Simulation summary

Q: What does ωB97M-V//ωB97X-D3(BJ) give for gaseous CoH2Cl (name: chlorodihydridocobalt)?
A: The H 1s character of the excess-electron orbital in the relaxed anion is 73 %, the Co 3d character of the excess-electron orbital in the relaxed anion is 14 %, the Cl 3p character of the excess-electron orbital in the relaxed anion is 8 %, the fraction of the excess-electron orbital not spanned by the occupied free-atom shells at the anion equilibrium geometry is 5 % and the r.m.s. radius of the attached electron's orbital in the geometry-optimised anion is 1.9 angstrom.

Q: What does ωB97M-V//ωB97X-D3(BJ) give for gaseous c-Si5H10 (name: cyclopentasilane)?
A: The H 1s character of the excess-electron orbital in the relaxed anion is 42 %, the Si 3p character of the excess-electron orbital in the relaxed anion is 34 %, the fraction of the excess-electron orbital not spanned by the occupied free-atom shells at the anion equilibrium geometry is 23 % and the r.m.s. radius of the attached electron's orbital in the geometry-optimised anion is 2.6 angstrom.

Task: estimate the ωB97M-V//ωB97X-D3(BJ) result for gaseous BCl2(PH3) (name: dichloro(phosphine)boron).
Answer: H 1s character of the excess-electron orbital in the relaxed anion 67 %, P 3p character of the excess-electron orbital in the relaxed anion 11 %, B 2s character of the excess-electron orbital in the relaxed anion 7 %, B 2p character of the excess-electron orbital in the relaxed anion 5 %, Cl 3p character of the excess-electron orbital in the relaxed anion 4 % and fraction of the excess-electron orbital not spanned by the occupied free-atom shells at the anion equilibrium geometry 6 %